First-principles data

r2SCAN predicts that orthorhombic Ca6AuZn5 (Cmmm, No. 65) has a unit cell dimension a of 5.179 angstrom, a lattice parameter b of 15.51 angstrom, a unit-cell parameter c of 7.219 angstrom, a ρ_calc of 4.378 g cm⁻³, an avg. NN distance rNN of 3.113 angstrom and a minimum atomic pair distance r_min of 3.086 angstrom.
r2SCAN gives Ti substituting for Nb (next to 2 Nb, 4 Ni and 6 Rh) in NbRhNi (Amm2) (12.5% Ti) a unit cell dimension a of 3.878 angstrom, a lattice parameter b of 3.578 angstrom, a unit-cell parameter c of 12.05 angstrom, an average distance from the dopant site to its 12 nearest neighbors of 2.720 angstrom and an atomic volume change ΔΩ/Ω0 of -0.734 %.
r2SCAN+D3(BJ) predicts that trigonal SnPtS4 (P-3m1, No. 164) has a unit cell dimension a of 3.600 angstrom and a unit-cell parameter c of 22.08 angstrom.
In the lab, ScTe (P63/mmc) shows a = 4.12, c = 6.748 Å (NiAs type, 298 K). r2SCAN predicts that NiAs-type ScTe (P63/mmc) has a unit cell dimension a of 4.157 angstrom and a unit-cell parameter c of 6.869 angstrom.
PBEsol gives CsMnAs (P4/nmm) (remark: doubtful: the cell's symmetry or starting geometry may have kept it from a lower structure) a unit cell dimension a of 4.091 angstrom and a unit-cell parameter c of 12.44 angstrom.
PBEsol predicts that a Nb_Ti center (site 2 of 3) in monoclinic Ti5In6 (C2/m, No. 12) (site fraction 1/15) has a unit cell dimension a of 8.471 angstrom, a lattice parameter b of 13.17 angstrom, a unit-cell parameter c of 4.527 angstrom, an average distance from the dopant site to its 10 nearest neighbors of 2.909 angstrom and an atomic volume change ΔΩ/Ω0 of 0.243 %.
r2SCAN gives Lu substituting for Sc (4-fold site) in Sc5Si2Sb (Fmmm) (1 in 20) a unit cell dimension a of 10.28 angstrom, a lattice parameter b of 10.29 angstrom, a unit-cell parameter c of 12.65 angstrom, an average distance from the dopant site to its 4 nearest neighbors of 2.839 angstrom and an atomic volume change ΔΩ/Ω0 of 0.669 %.
r2SCAN gives a Zn_Al center (site 2 of 5) in trigonal ordered In1.5Al2.5N3P (P3m1, No. 156) (site fraction 1/15) a unit cell dimension a of 3.422 angstrom, a unit-cell parameter c of 22.95 angstrom, a d_avg (doped site to nearest atom) of 1.974 angstrom and an atomic volume change ΔΩ/Ω0 of -0.475 %.
r2SCAN gives Mg substituting for Ir in A15 Ti3Ir (Pm-3n) (25% Mg) a unit cell dimension a of 5.057 angstrom, an average distance from the dopant site to its 12 nearest neighbors of 2.921 angstrom and an atomic volume change ΔΩ/Ω0 of 3.767 %.
HSE06 predicts that Pb substituting for Zn in ZnO (F-43m) (12.5% Pb) has a unit cell dimension a of 4.692 angstrom, an average distance from the dopant site to its 4 nearest neighbors of 2.250 angstrom and an atomic volume change ΔΩ/Ω0 of 8.242 %.
r2SCAN+D3(BJ) predicts that Hf3PtS4Te4 (P2/m) has a unit cell dimension a of 6.649 angstrom, a lattice parameter b of 3.753 angstrom, a unit-cell parameter c of 12.79 angstrom, a ρ_calc of 7.127 g cm⁻³, an avg. NN distance rNN of 2.624 angstrom and a ∠(a, c) of the conventional cell of 92.35 deg.
r2SCAN gives a W_Fe center (site 2 of 2) in orthorhombic FeSi2 (Cmce, No. 64) (site fraction 1/8) a unit cell dimension a of 9.847 angstrom, a lattice parameter b of 7.815 angstrom, a unit-cell parameter c of 7.860 angstrom, an average distance from the dopant site to its 8 nearest neighbors of 2.507 angstrom and an atomic volume change ΔΩ/Ω0 of 3.138 %.
r2SCAN gives Mg3Zn5S5Se3 (P3m1) a unit cell dimension a of 3.958 angstrom and a unit-cell parameter c of 25.84 angstrom.
HSE06 gives a Te_Be center in zinc blende BeS (site fraction 1/27) a unit cell dimension a of 4.915 angstrom, an average distance from the dopant site to its 4 nearest neighbors of 2.609 angstrom and an atomic volume change ΔΩ/Ω0 of 3.927 %.
r2SCAN gives Al substituting for Ge in GeSi4C5 (C2) (1 in 4) a unit cell dimension a of 9.952 angstrom, a lattice parameter b of 4.446 angstrom, a unit-cell parameter c of 7.045 angstrom, an average distance from the dopant site to its 2 nearest neighbors of 1.997 angstrom and an atomic volume change ΔΩ/Ω0 of 0.028 %.
r2SCAN+rVV10 gives a Te_Se center in monoclinic ordered PdSe0.5S1.5 (P21, No. 4) (site fraction 1/4) a unit cell dimension a of 5.677 angstrom, a lattice parameter b of 5.567 angstrom, a unit-cell parameter c of 7.653 angstrom, an average distance from the dopant site to its 3 nearest neighbors of 2.504 angstrom and an atomic volume change ΔΩ/Ω0 of 1.768 %.